Computed values

r²SCAN+rVV10 run on a shorted capacitor of polar (Pca21) Hf0.5Zr0.5O2 (001) between Mo(110) electrodes, 8 cation planes thick, ordered alloy, bcc Mo strained to fit the film, abrupt single-domain model, polarization counted from cubic fluorite, with W in place of all the outermost cations and 1 O added for each outermost cation at its top interface, polarized toward the top interface, planes counted from the interface that the polarization points away from (remark: not checked against measurements) finished: out-of-plane polar cation-anion offset in cation plane 2 = 0.27 Å, out-of-plane polar cation-anion offset in cation plane 3 = 0.28 Å, out-of-plane polar cation-anion offset in cation plane 4 = 0.29 Å, out-of-plane polar cation-anion offset in cation plane 5 = 0.29 Å, out-of-plane polar cation-anion offset in cation plane 6 = 0.30 Å, out-of-plane polar cation-anion offset in cation plane 7 = 0.31 Å
r²SCAN+rVV10 run on shorted FeCAP made of (001)-oriented Pca21 Hf0.5Zr0.5O2 and (111)-oriented, titanium-terminated TiN electrodes, 8 cation planes thick, ordered alloy, rock-salt TiN strained to fit the film, abrupt single-domain model, polarization counted from cubic fluorite, planes counted from the interface that the polarization points away from (remark: not checked against measurements; the film became distorted at an interface) finished: out-of-plane polar cation-anion offset in cation plane 2 = 0.25 Å, out-of-plane polar cation-anion offset in cation plane 3 = 0.26 Å, out-of-plane polar cation-anion offset in cation plane 4 = 0.26 Å, out-of-plane polar cation-anion offset in cation plane 5 = 0.26 Å, out-of-plane polar cation-anion offset in cation plane 6 = 0.26 Å, out-of-plane polar cation-anion offset in cation plane 7 = 0.18 Å
r²SCAN+rVV10 run on polar o-Hf0.5Zr0.5O2(001) (space group Pca2_1) between NbN(001) electrodes in short circuit, 8 cation planes thick, ordered alloy, rock-salt NbN strained to fit the film, abrupt single-domain model, polarization counted from cubic fluorite, planes counted from the interface that the polarization points away from (remark: not checked against measurements; the electrode is strained by up to 6.6%; the film became distorted at an interface) finished: out-of-plane polar cation-anion offset in cation plane 2 = 0.31 Å, out-of-plane polar cation-anion offset in cation plane 3 = 0.22 Å, out-of-plane polar cation-anion offset in cation plane 4 = 0.24 Å, out-of-plane polar cation-anion offset in cation plane 5 = 0.24 Å, out-of-plane polar cation-anion offset in cation plane 6 = 0.23 Å, out-of-plane polar cation-anion offset in cation plane 7 = 0.23 Å
r²SCAN+rVV10 run on a shorted capacitor of polar (Pca21) Hf0.5Zr0.5O2 (001) between RuAl(110) electrodes, 8 cation planes thick, ordered alloy, CsCl-type RuAl strained to fit the film, abrupt single-domain model, polarization counted from cubic fluorite, planes counted from the interface that the polarization points away from (remark: not checked against measurements) finished: out-of-plane polar cation-anion offset in cation plane 2 = 0.28 Å, out-of-plane polar cation-anion offset in cation plane 3 = 0.29 Å, out-of-plane polar cation-anion offset in cation plane 4 = 0.29 Å, out-of-plane polar cation-anion offset in cation plane 5 = 0.29 Å, out-of-plane polar cation-anion offset in cation plane 6 = 0.29 Å, out-of-plane polar cation-anion offset in cation plane 7 = 0.30 Å